NbO [Pm-3m], Rh(Nb) center, 8.33% Rh doping
functional: r2SCAN
mean density of states in a window of roughly ±0.4 eV centred on EF: 0.369 states/eV per atom
spin polarisation near the Fermi level: 2.08 %
cell spin magnetic moment: 1.138 μ_B
largest single-site spin moment (m_max): 0.923 μ_B

V7PbAl4C4 [Cm], far pair
functional: r2SCAN
mean density of states in a window of roughly ±0.4 eV centred on EF: 0.572 states/eV per atom

Zr5Sb3Se [P6_3/mcm]
functional: BLYP
mean density of states in a window of roughly ±0.4 eV centred on EF: 0.605 states/eV per atom

ZrCu6Ga6 [C2/m], neutral V(Cu) center (site 1 of 2), 26-atom host supercell
functional: HSE06
mean density of states in a window of roughly ±0.4 eV centred on EF: 0.229 states/eV per atom

Ni3Si4 [R-3m], Ge(Si) center (6-fold site), 1-in-16 replacement
functional: HSE06
mean density of states in a window of roughly ±0.4 eV centred on EF: 0.242 states/eV per atom

Ba6NO3F2 [C2/m], La(Ba) center (site 2 of 2), 1-in-18 replacement
functional: r2SCAN
mean density of states in a window of roughly ±0.4 eV centred on EF: 0.231 states/eV per atom

Cu2GeS2Se [Imm2]
functional: WC
mean density of states in a window of roughly ±0.4 eV centred on EF: 0.111 states/eV per atom

1T-TaS2, I(S) center, 5.56% I doping
functional: r2SCAN+rVV10
mean density of states in a window of roughly ±0.4 eV centred on EF: 0.299 states/eV per atom

CoNiAl3 [P3m1]
functional: HSE06
mean density of states in a window of roughly ±0.4 eV centred on EF: 0.390 states/eV per atom

A15 Nb3Ir
functional: r2SCAN+SOC
remark: doubtful: the average over energy may be far from the value at the Fermi level itself, and can even change the other way
mean density of states in a window of roughly ±0.4 eV centred on EF: 0.670 states/eV per atom

AgCu2I4 [P-42m], Cd(Cu) center, 1-in-8 replacement
functional: rev-vdW-DF2
mean density of states in a window of roughly ±0.4 eV centred on EF: 0.705 states/eV per atom

CsNaHgF6 [P312], neutral V(F) center, 27-atom host supercell
functional: HSE06
remark: doubtful: the run may have ended in a false, metastable or unconverged electronic or spin state
mean density of states in a window of roughly ±0.4 eV centred on EF: 0.346 states/eV per atom

Ru3CoNi2Al6 [Amm2], Pd substituting for Ru (next to 8 Al, 2 Co, 1 Ni and 3 Ru), 1 in 6
functional: WC
mean density of states in a window of roughly ±0.4 eV centred on EF: 0.396 states/eV per atom

Hg2NbF6 [P-31m]
functional: PBEsol
mean density of states in a window of roughly ±0.4 eV centred on EF: 0.094 states/eV per atom

Ti4Si2CdSb5 [Amm2], middle one of the dopant pairs
functional: TM
mean density of states in a window of roughly ±0.4 eV centred on EF: 0.578 states/eV per atom

MoPd2 [I4/mmm], neutral V(Mo) center, 27-atom host supercell
functional: r2SCAN
mean density of states in a window of roughly ±0.4 eV centred on EF: 0.770 states/eV per atom

SrCo4O8 [R-3m], neutral Co vacancy (site 2 of 2), 26-atom cell
functional: AM05
mean density of states in a window of roughly ±0.4 eV centred on EF: 0.755 states/eV per atom
spin polarisation near the Fermi level: -50.52 %
cell spin magnetic moment: 6.965 μ_B
largest single-site spin moment (m_max): 0.799 μ_B

Hf3Ta2S2Se8 [P1], Br(Se) center (site 1 of 8), 1-in-16 replacement
functional: optB88-vdW
mean density of states in a window of roughly ±0.4 eV centred on EF: 0.259 states/eV per atom

WOI3 [P4_2/mnm], neutral Cu(i) center, 40-atom host supercell
functional: LDA
mean density of states in a window of roughly ±0.4 eV centred on EF: 0.707 states/eV per atom

YCuSi [Pmmm], Ge(Si) center, 1-in-8 replacement
functional: HSE06
mean density of states in a window of roughly ±0.4 eV centred on EF: 0.354 states/eV per atom

V2Te3, Bi(Te) center (site 1 of 3) in a sheet, 8.33% Bi doping
functional: BEEF-vdW
mean density of states in a window of roughly ±0.4 eV centred on EF: 0.613 states/eV per atom

Hf2CSi [P6_3/mmc], Ga(Si) center, 1-in-8 replacement
functional: HSE06
mean density of states in a window of roughly ±0.4 eV centred on EF: 0.287 states/eV per atom

TaW5Mo2 [Pbam], neutral V(W) center (site 3 of 3), 32-atom host supercell
functional: WC
mean density of states in a window of roughly ±0.4 eV centred on EF: 0.527 states/eV per atom

AuAl [Pnma], Ag(Au) center, 6.25% Ag doping
functional: MS-PBEl
remark: doubtful: the cells may differ in a second way, such as a distortion that only some of them made, so their differences needn't come from the stated change
mean density of states in a window of roughly ±0.4 eV centred on EF: 0.231 states/eV per atom